{"compound": "Cs2GeF6 (caesium hexafluorogermanate)", "space_group": "P63mc, No. 186", "observed": "Cs2GeF6 (I1_1, Fm-3m): density = 4.1 g/cm³", "method": "PBE", "calculated density [g/cm³]": 4.05, "energy relative to competing phases [meV per atom]": 8, "cohesion energy [eV per atom]": 4.11}